Simulation summary

We ran HSE06 hybrid DFT on hexagonal LaPt3Al2 (P6/mmm, #191) (applied [0001]–[11-20] shear of +6.75%) (remark: without LO-TO splitting) and found that its highest zone-center phonon frequency is 388 cm-1. When tetragonal Mg2AgAu4 (I4/mmm, #139) is calculated with r2SCAN+rVV10, the volume is 18.5 Å³/atom. We ran r2SCAN meta-GGA on trigonal TiSi3C4 (P3m1, #156) and found that its hole mass (harmonic mean over directions) is 0.700 m_e. We ran r2SCAN meta-GGA on hexagonal ZrNbRuN3 (P6322, #182) and found that its density is 8.221 g/cm³, its mean distance to the nearest neighbour is 2.229 Å, its lattice constant a is 5.175 Å, its lattice constant c is 5.699 Å and its mean distance from the Ru site to its 6 nearest neighbours is 2.272 Å. We ran r2SCAN meta-GGA on orthorhombic In2BN2P (Imm2, #44) (remark: doubtful: the gap is so narrow that the bands may be inverted) and found that its hole mass (harmonic mean over directions) is 0.115 m_e. When tetragonal TiTaWPt (P4mm, #99) is calculated with r2SCAN meta-GGA, the resistivity times mean free path, ρλ (in the basal plane) is 11.45 10⁻¹⁶ Ω m² and the resistivity times mean free path, ρλ (along c) is 15.14 10⁻¹⁶ Ω m². We ran DFT (PBEsol) on tetragonal SrNbNO2 (I4cm, #108) (-1% uniaxial strain parallel to [110]) and found that its lowest optical phonon at the zone centre (negative if imaginary) is 93.08 cm⁻¹. We ran DFT (PBEsol) on trigonal ordered CdSe0.25Te0.75 (P3m1, #156) (remark: without LO-TO splitting) and found that its highest zone-center phonon frequency is 182 cm-1. We ran r2SCAN meta-GGA on triclinic YInSiGeO7 (P1, #1) and found that its formation energy is -2.67 eV/atom. We ran WC on hexagonal BaAuSn (P63/mmc, #194) (remark: doubtful: it relaxed to a cell whose proportions differ from the given one's by over 8%) and found that its density of states within about 0.2 eV of the Fermi level is 1.177 states/eV per atom. When tetragonal ScZrN2 (P4/mmm, #123) is calculated with r2SCAN meta-GGA, the lattice constant a is 3.212 Å, the lattice constant c is 4.533 Å, the density is 5.829 g/cm³, the mean distance to the nearest neighbour is 2.266 Å, the shortest distance from N to its first shell of neighbours is 2.266 Å and the longest distance from N to its first shell of neighbours is 2.271 Å. We ran PET-OMAD-S (machine-learned potential) on monoclinic Ca2Nb2O7 (C2/m, #12) and found that its bulk modulus is 91 GPa. We ran HSE06 hybrid DFT on Ta3AlC2 MAX phase (+1.5% strain along the [1-100] axis, no transverse cell relaxation) and found that its theoretical band gap is 0.00 eV. We ran HSE06 hybrid DFT on BaSrS2O8 (R-3) (at 10 GPa) and found that its change in volume is -14.33 %. We ran SOGGA on tetragonal NbW3 (P4/mmm, #123) and found that its bulk modulus is 291 GPa. When hexagonal V4In3 (P6/mmm, #191) is calculated with MACE-MPA-0 (machine-learned potential) (remark: not the ground state), the volume is 18.4 Å³/atom. We ran PBEsol on HSE06 bands with spin–orbit coupling on Ga2AlP3 (P3m1) and found that its hole mobility at 300 K (in the basal plane) is 206.7 cm²/(V s), its hole mobility at 300 K (along c) is 144.4 cm²/(V s), its hole mobility at 300 K (in the strained plane, on average) is 206.7 cm²/(V s) and its hole mobility at 300 K (normal to the strained plane) is 144.4 cm²/(V s). We ran DFT (PBEsol) on orthorhombic TaNi2Cu (Pmmm, #47) (remark: without LO-TO splitting) and found that its highest zone-center phonon frequency is 250 cm-1. When LaPtGa3 (I4mm) is calculated with HSE06 hybrid DFT, the theoretical band gap is 0.00 eV. When tetragonal Ba3Lu2O7 (I4/mmm, #139) (pressurized to 3 GPa) is calculated with PET-MAD-S 1.6 (machine-learned potential), the volume is 16.2 Å³/atom. We ran PET-OMat-S (machine-learned potential) on tetragonal Au2AgCu2Sn (P-4m2, #115) and found that its volume is 19.7 Å³/atom. We ran DFT-LDA on tetragonal SrSn2 (I41/amd, #141) and found that its volume is 30.9 Å³/atom. We ran r2SCAN meta-GGA on Zn4InGaO7 (P63/mmc) (-2.4% biaxial strain in the (11-20) plane) and found that its lowest optical phonon at the zone centre (negative if imaginary) is 23.84 cm⁻¹, its mean electronic relative permittivity is 4.114 and its long-wavelength refractive index (mean over directions) is 2.028. When tetragonal SrAu2Te2 (I4/mmm, #139) is calculated with PET-OMAD-S (machine-learned potential) (remark: without LO-TO splitting), the highest zone-center phonon frequency is 126 cm-1.